Simulation summary

With DFT (r2SCAN), we obtain for Sn at the coincidence interface of Ir(111) with Ta-terminated WC-type TaN(0001) (one solute atom per 1.02 nm², matched at 16:13 surface cells, rotated by 13.9°, TaN strained by 2.7% and 2.7%) (remark: this method missed its lab check; an idealized interface, with no sites tried inside the TaN; the host has moments that may be an artifact; the conductor would break within itself first) a Rice-Wang ΔW_sep per solute, solute retained on the cleaved TaN surface (< 0 embrittling) of -1.46 eV and a ΔW_sep/A, solute on the TaN fracture surface of -0.23 J/m2. Calculations on Ge on In's site at the P core of the 30° Shockley partial in InP [F-43m] (Burgers vector 1/6⟨112⟩, line along ⟨110⟩, glide plane (111), core structure: glide set, with its core atoms paired along the line, one defect per 16.7 Å of line) with HSE06 on r2SCAN geometries (remark: the same calculation in r2SCAN missed its lab check in Si; includes the potential of a charged line, which depends on the cell) yield an Eb to the dislocation (Eb > 0 attractive), EF − E_VBM = 0.55 eV of 0.17 eV and an Eb to the dislocation (Eb > 0 attractive), EF − E_VBM = 1.29 eV of 0.58 eV. With hybrid DFT (HSE06), we obtain for interstitial Co in α-Al2O3 [R-3c] (in the lowest form on its migration path) (remark: the supercell may bias an open shell's anisotropy; not checked against measurements) a lowest principal value of the elastic dipole tensor for q = +3, EF = E_VBM (positive = expansive) of 5.9 eV, a middle eigenvalue of the elastic dipole tensor, charge state +3, EF at the valence band maximum (positive for lattice expansion) of 5.9 eV and a P_max(q = +3, EF = E_VBM), largest eigenvalue of the elastic dipole tensor (positive = expansion) of 46.0 eV. Calculations on an ordered monolayer of the sulfonic acid C18H38O3S (R-SO3H → RSO3* + H*, R = octadecyl, H* on a surface anion) on bare AlN(10-10) (3.24 molecules per nm², 1 per cell) with r2SCAN+rVV10 on rev-vdW-DF2 geometries (remark: not checked against measurements) yield a grafting energy per molecule from the vapour onto the ungrafted surface (favourable when negative) of -6.62 eV.